- hexagonal Nb5Si3(0001) slab [P63/mcm], outermost layer Nb3Si3, subsurface 2 Nb and, on the other side, outermost layer 2 Nb, subsurface Nb3Si3: r2SCAN average surface energy 2.07 J/m2, average tensile surface stress (τ_11 + τ_22)/2 1.6 N/m
- cubic MgWRu2(100) slab [Fm-3m], outermost layer 2 Ru, subsurface MgW and, on the other side, outermost layer MgW, subsurface 2 Ru: r2SCAN average surface energy 3.08 J/m2, average tensile surface stress (τ_11 + τ_22)/2 2.5 N/m
- hexagonal DyRh3B2(10-10) slab [P6/mmm], outermost layer DyRh, subsurface B and, on the other side, outermost layer B, subsurface 2 Rh: r2SCAN average surface energy 2.14 J/m2, average tensile surface stress (τ_11 + τ_22)/2 0.7 N/m
- tetragonal La2Te(103) slab [I4/mmm], outermost layer La, subsurface Te and, on the other side, outermost layer Te, subsurface La: r2SCAN+rVV10 average surface energy 0.99 J/m2, average tensile surface stress (τ_11 + τ_22)/2 1.3 N/m
- SrSc4O6 [Cmcm], (001) surface, ending in SrO over O and, on the other side, ending in O over Sc: r2SCAN average surface energy 1.26 J/m2, average tensile surface stress (τ_11 + τ_22)/2 0.2 N/m
- brownmillerite Sr2In2O5 [Ima2], (110) surface, ending in half a plane of In over O: r2SCAN average surface energy 1.21 J/m2, unoccupied surface-state depth (E_c − E_ss) 0.34 eV, average tensile surface stress (τ_11 + τ_22)/2 0.0 N/m
- Bi2CuSnS5 [Cmc21], (010) surface, ending in Bi over S and, on the other side, ending in S over Bi: r2SCAN average surface energy 0.28 J/m2, average tensile surface stress (τ_11 + τ_22)/2 -0.3 N/m
- PbAl2O4 [Ama2], (100) surface, ending in AlO over O and, on the other side, ending in PbO over AlO: r2SCAN average surface energy 1.04 J/m2, occupied surface-state energy referenced to the valence band top 0.76 eV, average tensile surface stress (τ_11 + τ_22)/2 -0.1 N/m
- tetragonal AgCuHgGeTe4(001) slab [I-4], outermost layer a half layer of Te, subsurface AgCu and, on the other side, outermost layer a half layer of Te, subsurface HgGe: r2SCAN+rVV10 average surface energy 0.55 J/m2, average tensile surface stress (τ_11 + τ_22)/2 0.2 N/m
- tetragonal La2Mn2O3Se2(103) slab [I4/mmm], outermost layer MnO, subsurface Se and, on the other side, outermost layer Se, subsurface O: r2SCAN average surface energy 0.79 J/m2, average tensile surface stress (τ_11 + τ_22)/2 2.0 N/m
- tetragonal Ho2SbO2(001) slab [I4/mmm], outermost layer Ho, subsurface 2 O and, on the other side, outermost layer Sb, subsurface Ho: r2SCAN average surface energy 1.46 J/m2, average tensile surface stress (τ_11 + τ_22)/2 -0.8 N/m
- tetragonal Cr3PdN(001) slab [P-4m2], outermost layer Cr, subsurface N and, on the other side, outermost layer CrPd, subsurface Cr: r2SCAN average surface energy 1.75 J/m2, average tensile surface stress (τ_11 + τ_22)/2 1.4 N/m
- hexagonal SrPd2Cu3(10-10) slab [P6/mmm], outermost layer SrCu, subsurface Pd and, on the other side, outermost layer Pd, subsurface 2 Cu: r2SCAN average surface energy 1.26 J/m2, average tensile surface stress (τ_11 + τ_22)/2 0.8 N/m
- Mg2ScNbO6 [R3], (11-20) surface, ending in O over 2 O and, on the other side, ending in O over O and O: r2SCAN average surface energy 1.56 J/m2, occupied surface-state energy referenced to the valence band top 0.53 eV, average tensile surface stress (τ_11 + τ_22)/2 1.0 N/m
- Mg3Ta2Al18 [Fd-3m], (111) surface, ending in 3 Al over 3 Al and Mg and, on the other side, ending in 6 Al over 3 Al: r2SCAN average surface energy 1.19 J/m2, average tensile surface stress (τ_11 + τ_22)/2 0.7 N/m
- tetragonal Mg4ZrAg(100) slab [P4/mmm], outermost layer Mg2Ag, subsurface Mg2Zr and, on the other side, outermost layer Mg2Zr, subsurface Mg2Ag: r2SCAN average surface energy 1.19 J/m2, average tensile surface stress (τ_11 + τ_22)/2 1.1 N/m
- Mg2HgCdSe4 [I-42m], (110) surface, ending in Mg2Se2 over HgCdSe2 and, on the other side, ending in HgCdSe2 over Mg2Se2: r2SCAN+rVV10 average surface energy 0.51 J/m2, occupied surface-state energy referenced to the valence band top 0.15 eV, average tensile surface stress (τ_11 + τ_22)/2 0.2 N/m
- half-Heusler MnIrSb(111) slab [F-43m], outermost layer Sb, subsurface Ir and, on the other side, outermost layer Mn, subsurface Ir: r2SCAN average surface energy 1.13 J/m2, average tensile surface stress (τ_11 + τ_22)/2 -0.3 N/m
- tetragonal CrFe2Rh(001) slab [I4/mmm], outermost layer 2 Fe, subsurface CrRh and, on the other side, outermost layer CrRh, subsurface 2 Fe: r2SCAN average surface energy 2.33 J/m2, average tensile surface stress (τ_11 + τ_22)/2 2.0 N/m
- cubic NaAg2(110) slab [Fd-3m], outermost layer Ag, subsurface NaAg and, on the other side, outermost layer NaAg, subsurface Ag: r2SCAN average surface energy 0.76 J/m2, average tensile surface stress (τ_11 + τ_22)/2 0.2 N/m
- hexagonal Ir6Sn5B2(11-20) slab [P-62m], outermost layer a half layer of Sn, subsurface 2 Sn and, on the other side, outermost layer a half layer of Sn, subsurface Sn2B2: r2SCAN average surface energy 1.24 J/m2, average tensile surface stress (τ_11 + τ_22)/2 1.2 N/m
- rhombohedral BaHf4S8(01-12) slab [R-3m], outermost layer 2 S, subsurface BaHf2 and, on the other side, outermost layer 2 S, subsurface 2 Hf: r2SCAN+rVV10 average surface energy 0.65 J/m2, average tensile surface stress (τ_11 + τ_22)/2 0.5 N/m
- Zn2GeAs3 [Cc], (13-1) surface, ending in 3 As over Zn2Ge and, on the other side, ending in Zn2Ge over 3 As: r2SCAN average surface energy 0.49 J/m2, average tensile surface stress (τ_11 + τ_22)/2 -0.5 N/m
- tetragonal BaRh2GeP(101) slab [I4mm], outermost layer a half layer of Ba, subsurface Rh: r2SCAN average surface energy 1.16 J/m2, average tensile surface stress (τ_11 + τ_22)/2 0.5 N/m
- antiperovskite Fe3SnC(100) slab, outermost layer FeSn, subsurface Fe2C and, on the other side, outermost layer Fe2C, subsurface FeSn: r2SCAN average surface energy 1.29 J/m2, average tensile surface stress (τ_11 + τ_22)/2 1.8 N/m
- La8CoRuRh2 [P2/m], (010) surface, ending in half a plane of La2Rh over La2Co and, on the other side, ending in half a plane of La2Rh over La2Ru: r2SCAN average surface energy 0.92 J/m2, average tensile surface stress (τ_11 + τ_22)/2 0.7 N/m
- LiErGe [P-62m], (10-10) surface, ending in LiErGe over Li and, on the other side, ending in Li over Ge: r2SCAN average surface energy 1.39 J/m2, average tensile surface stress (τ_11 + τ_22)/2 -0.4 N/m
- tetragonal Sr2IrPd3Sn4(001) slab [P-4m2], outermost layer a half layer of Sr, subsurface Sn and, on the other side, outermost layer a half layer of Sr, subsurface Pd: r2SCAN average surface energy 0.99 J/m2, average tensile surface stress (τ_11 + τ_22)/2 -0.4 N/m
- tetragonal Mg3Au2Sn(100) slab [P4/mmm], outermost layer 2 Au (out of Au2Sn), subsurface 3 Mg and, on the other side, outermost layer Sn (out of Au2Sn), subsurface 3 Mg: r2SCAN average surface energy 0.91 J/m2, average tensile surface stress (τ_11 + τ_22)/2 0.8 N/m
- Ba13Bi11O36 [P-1], (-121) surface, ending in Ba2O (out of Ba12O10) over O and, on the other side, ending in Ba10O9 (out of Ba12O10) over O: r2SCAN average surface energy 0.74 J/m2, average tensile surface stress (τ_11 + τ_22)/2 0.1 N/m
- tetragonal Cd2GeSiP4(001) slab [I-4], outermost layer a half layer of P, subsurface CdSi and, on the other side, outermost layer a half layer of P, subsurface CdGe: r2SCAN average surface energy 0.96 J/m2, occupied surface-state energy referenced to the valence band top 0.28 eV, unoccupied surface-state depth (E_c − E_ss) 0.56 eV, average tensile surface stress (τ_11 + τ_22)/2 1.4 N/m
- YRu2Zn20 [Fd-3m], (100) surface, ending in YZn4 over 2 Zn and, on the other side, ending in 2 Zn over 4 Zn: r2SCAN average surface energy 1.42 J/m2, average tensile surface stress (τ_11 + τ_22)/2 0.8 N/m